Simulation summary

formula; space group; system; functional; remark; result
Mo2VSe6; Cm; sheet, 1 layer; HSE06; doubtful: it includes the strain energy of another functional's geometry; ΔE_f -0.74 eV per atom
L12 Ni₃In; -; substitutional Ge on the In site (GeIn), dopant: Ge, 12.5%; PBEsol+SOC; -; "DOS near E_F (about ±0.4 eV) 1.162 states/eV per atom; total spin magnetic moment of the cell 4.778 Bohr magnetons; highest spin moment of any atom 0.224 Bohr magnetons; max. abs. orbital moment on a single atom 0.018 Bohr magnetons"
HfSn3S2Se6; P2/m; P substituting for S, 1 in 4; vdW-DF2; doubtful: the moment doesn't fit the electron count, so bands are partly filled on this k-mesh; "total spin magnetic moment of the cell 0.768 Bohr magnetons; highest spin moment of any atom 0.419 Bohr magnetons"
NiCu₂Al; Cm, No. 8; neutral Cu-on-Ni antisite (CuNi), 36-atom simulation cell, with respect to the elemental phases; r2SCAN+rVV10; -; ΔE_f 0.23 eV